First-principles data

We ran r2SCAN meta-GGA on ScInV2O8 in P-3m1, No. 164 and found that its maximum atom-resolved spin moment is 0.000 μB.
We ran DFT (PBEsol) on a 2D slab of NiOCl (on the lattice of CrOCl) (remark: doubtful) and found that its maximum atom-resolved spin moment is 0.219 μB.